First-principles data

Q: What does r2SCAN+D3(BJ) give for a neutral vacant S site (Va_S) (site 5 of 5) in monoclinic TaW3S5Se3 (Pm) (pure-element reservoirs, 24-atom supercell)?
A: The E_f is 3.17 eV.

Q: What does r2SCAN meta-GGA give for a neutral Sn self-interstitial (Sn_i) in triclinic Pb2SnS2Se (P1) (pure-element reservoirs, 36-atom supercell)?
A: The E_f is 1.94 eV.

Task: estimate the r2SCAN meta-GGA result for neutral Al on the As site (Al_As) (site 1 of 3) in rhombohedral GaAl6P4As3 (R3m) (pure-element reservoirs, 42-atom supercell).
Answer: E_f 4.22 eV

Task: estimate the SCAN+rVV10 result for a neutral vacant Cd site (Va_Cd) (site 5 of 6) in monoclinic Cd6SSeTe4 (Cm) (pure-element reservoirs, 24-atom supercell) (remark: doubtful: it includes the strain energy of another functional's geometry).
Answer: E_f 3.14 eV

Q: What does vdW-DF-C09 give for neutral Nb on the Ta site (Nb_Ta) in cubic K4Ta3NbO12 (Im-3m) (pure-element reservoirs, 40-atom supercell) (remark: doubtful: it includes the strain energy of another functional's geometry)?
A: The E_f is 0.79 eV.

Q: What does HSE06 hybrid DFT give for a neutral Ta vacancy (site 2 of 3) in Ta3Mo (Pmma) (32-atom cell, Mo-rich) (remark: doubtful: it includes the strain energy of another functional's geometry)?
A: The E_f is 3.38 eV.

Task: estimate the r2SCAN meta-GGA result for neutral W on the Ir site (W_Ir) (next to 12 Ir) in cubic WIr7 (Fm-3m) (32-atom host supercell, W-rich regime) (remark: doubtful).
Answer: E_f -1.25 eV

Q: What does r2SCAN meta-GGA give for a neutral In vacancy (site 1 of 2) in In3Ga5As8 (Fmm2) (32-atom cell, from the pure elements)?
A: The E_f is 3.47 eV.

Q: What does PET-OMat-S (machine-learned potential) give for a neutral N self-interstitial (N_i) in monoclinic In3GaAl3N7 (Cm) (pure-element reservoirs, 42-atom supercell)?
A: The E_f is 3.43 eV.

Q: What does HSE06 hybrid DFT give for neutral Al on the La site (Al_La) in tetragonal MgLaCoAl2 (P4/mmm) (pure-element reservoirs, 30-atom supercell) (remark: doubtful: it includes the strain energy of another functional's geometry)?
A: The E_f is 2.95 eV.

Q: What does HSE06 hybrid DFT give for a neutral Mg-on-Au antisite (3-fold site) in MgAuP (P3m1) (24-atom cell, from the pure elements) (remark: doubtful: it includes the strain energy of another functional's geometry)?
A: The E_f is -0.54 eV.

Task: estimate the GGA-PBEsol result for a neutral vacant Zn site (Va_Zn) in tetragonal Ag6ZnGa (P4/mmm) (pure-element reservoirs, 32-atom supercell).
Answer: E_f 0.95 eV

Task: estimate the TM result for a neutral vacant Zn site (Va_Zn) (next to 4 Te) in trigonal HgZn3STe3 (P3m1) (pure-element reservoirs, 32-atom supercell) (remark: doubtful: it includes the strain energy of another functional's geometry).
Answer: E_f 1.29 eV

Q: What does PET-MAD-S 1.6 (machine-learned potential) give for neutral interstitial H (H_i) in trigonal ZrNbTe4 (P-3m1) (pure-element reservoirs, 24-atom supercell) (remark: doubtful: it includes the strain energy of another functional's geometry)?
A: The E_f is 0.32 eV.

Q: What does GGA-PBEsol give for a neutral vacant Ti site (Va_Ti) (14-fold site) in tetragonal Ti5GaSi2 (I4/mcm) (pure-element reservoirs, 32-atom supercell)?
A: The E_f is 3.16 eV.

Q: What does GGA-PBEsol give for neutral Bi on the Ca site (Bi_Ca) in orthorhombic CaPd3Bi (Imma) (pure-element reservoirs, 30-atom supercell)?
A: The E_f is 1.37 eV.

Q: What does r2SCAN meta-GGA give for a neutral N self-interstitial (N_i) in trigonal U2N2S (P-3m1) (pure-element reservoirs, 30-atom supercell)?
A: The E_f is 0.58 eV.

Task: estimate the PET-OMat-S (machine-learned potential) result for a neutral Sb vacancy in BaAu2SnSb (I-4m2) (25-atom cell, from the pure elements).
Answer: E_f 0.76 eV

Task: estimate the vdW-DF-cx result for neutral Al on the Cu site (Al_Cu) (site 1 of 5) in monoclinic Ca2Cu7Al3 (P2/m) (pure-element reservoirs, 24-atom supercell) (remark: doubtful: it includes the strain energy of another functional's geometry).
Answer: E_f -0.39 eV

Q: What does r2SCAN+SOC give for a neutral Bi-on-Mg antisite (site 1 of 3) in Mg5Y6Bi (Immm) (24-atom cell, from the pure elements) (remark: doubtful: it includes the strain energy of another functional's geometry)?
A: The E_f is -1.39 eV.

Q: What does r2SCAN meta-GGA give for a neutral Gd self-interstitial (Gd_i) in orthorhombic Gd3InO6 (Cmc21) (pure-element reservoirs, 40-atom supercell) (remark: doubtful: it includes the strain energy of another functional's geometry)?
A: The E_f is 2.99 eV.

Q: What does DFT-LDA give for neutral Si on the Ge site (Si_Ge) (site 6 of 7) in monoclinic ordered Ge0.875Si0.125 (Pm) (32-atom host supercell, Si-rich regime) (remark: doubtful: it includes the strain energy of another functional's geometry)?
A: The E_f is 0.05 eV.

Q: What does WC give for neutral interstitial H (H_i) in cubic MgGa12 (Im-3) (26-atom host supercell, Mg-rich regime) (remark: doubtful: it includes the strain energy of another functional's geometry)?
A: The E_f is 0.69 eV.

Q: What does OFR2 give for neutral W on the Mo site (W_Mo) in cubic TaNbWMo (F-43m) (pure-element reservoirs, 32-atom supercell) (remark: doubtful: it includes the strain energy of another functional's geometry)?
A: The E_f is 0.15 eV.